We ran r2SCAN meta-GGA on Tl4RuO4 (space group C2/m) and found that its Tl-site bond distance averaged over the first neighbor shell is 2.903 Å.